First-principles data

Q: What does WC give for monoclinic AlGa2InAs4 (C2/m) (remark: doubtful)?
A: The density of states within about 0.4 eV of the Fermi level is 0.385 states/eV per atom.

Task: estimate the r2SCAN+SOC result for La substituting for Sc (8-fold site) in Sc3Pd4Ag (R-3m) (1 in 12).
Answer: density of states within about 0.4 eV of the Fermi level 0.554 states/eV per atom

Q: What does vdW-DF3-opt1 give for the Ti_Zr defect in rhombohedral Zr2Be17 (R-3m) (1 in every 4 substituted)?
A: The density of states within about 0.4 eV of the Fermi level is 0.174 states/eV per atom.

Q: What does optB88-vdW give for Hf2GaN (R-3m)?
A: The density of states within about 0.4 eV of the Fermi level is 0.350 states/eV per atom.

Task: estimate the r2SCAN meta-GGA result for the Cu_Co defect in cubic AlCo2Ta (Fm-3m) (1 in every 16 substituted).
Answer: density of states within about 0.4 eV of the Fermi level 0.273 states/eV per atom, spin polarisation near the Fermi level 35.14 %, net spin moment of the cell 15.81 μB and largest spin moment on one atom 1.240 μB

Q: What does r2SCAN+SOC give for the Nb_Zr defect in monoclinic ZrHfO (P21/c) (1 in every 8 substituted)?
A: The density of states within about 0.4 eV of the Fermi level is 0.344 states/eV per atom.

Q: What does DFT (PBEsol) give for Au substituting for Pt (next to 12 Pt) in Ru2Pt3 (R-3m) (1 in 21)?
A: The density of states within about 0.4 eV of the Fermi level is 1.035 states/eV per atom.

Task: estimate the HSE06 hybrid DFT result for the neutral V_Ga defect (site 3 of 3) in orthorhombic Ga5CoIr6 (Immm) (simulation box of 24 atoms).
Answer: density of states within about 0.4 eV of the Fermi level 0.197 states/eV per atom, spin polarisation near the Fermi level 11.76 %, net spin moment of the cell 5.009 μB and largest spin moment on one atom 2.322 μB

Q: What does DFT (PBEsol) give for the Nb_Hf defect (12-fold site) in trigonal VHf6As2 (P31m) (1 in every 18 substituted)?
A: The density of states within about 0.4 eV of the Fermi level is 0.744 states/eV per atom.

Task: estimate the r2SCAN meta-GGA result for the Ti_Zr defect in orthorhombic Pd3ZrGe2 (Pmc21) (1 in every 4 substituted).
Answer: density of states within about 0.4 eV of the Fermi level 0.553 states/eV per atom

Task: estimate the HISS result for a neutral Ni vacancy in Mg2Rh5NiB2 (P4/mbm) (40-atom cell).
Answer: density of states within about 0.4 eV of the Fermi level 0.258 states/eV per atom, spin polarisation near the Fermi level -4.74 % and largest spin moment on one atom 1.478 μB

Task: estimate the r2SCAN+rVV10 result for CaSi3 (I4/mmm).
Answer: density of states within about 0.4 eV of the Fermi level 0.318 states/eV per atom

Q: What does HSE06 hybrid DFT give for rhombohedral BiSnAg (R-3m)?
A: The density of states within about 0.4 eV of the Fermi level is 0.233 states/eV per atom.

Q: What does r2SCAN+SOC give for Cu7Al (Fm-3m)?
A: The density of states within about 0.4 eV of the Fermi level is 0.280 states/eV per atom.

Task: estimate the vdW-DF3-opt1 result for Zn substituting for Cu in Sc4ZrCu (P4/mmm) (1 in 4).
Answer: density of states within about 0.4 eV of the Fermi level 1.340 states/eV per atom

Task: estimate the r2SCAN+rVV10 result for tetragonal Ni9PdHf2 (P4/mmm).
Answer: density of states within about 0.4 eV of the Fermi level 0.782 states/eV per atom, spin polarisation near the Fermi level -48.32 % and largest spin moment on one atom 0.766 μB